First-principles data

Calculations on an O atom (bonded to 3 In and 1 Zn; 3.08 Å from the defect) at interstitial H (charge +1; as a hydroxyl; nearest metals Ga at 2.3 Å, Zn at 2.6 Å, In at 2.8 Å, In at 2.9 Å and In at 3.0 Å) in amorphous InGaZnO4 with DFT (r2SCAN) (remark: not checked against measurements; a learned potential made the glass; includes a lasting rearrangement of the glass; without the cell's charged background, about 0.2 eV higher per unit of positive charge; with the core hole its sign may differ) yield an initial-state O 1s binding energy relative to the average for oxygen in the defect-free film of -0.03 eV and an O 1s binding energy shift in the initial-state approximation, relative to the same atom without the defect of 0.01 eV.